formula & space group & case & method & result \\
\hline
vanadium monotelluride & Cmcm, no. 63 & on the lattice of VSe & DFT-PBEsol & mean distance to the nearest neighbour 2.562 Å; mean distance from the Te site to its 6 nearest neighbours 2.565 Å \\
ZnAgMn6N2 & P4/mmm, no. 123 & +2.4% uniaxial strain along [100], other dimensions held & DFT-PBEsol & mean distance to the nearest neighbour 2.054 Å; shortest distance from Mn to its first shell of neighbours 1.888 Å; longest distance from Mn to its first shell of neighbours 1.946 Å \\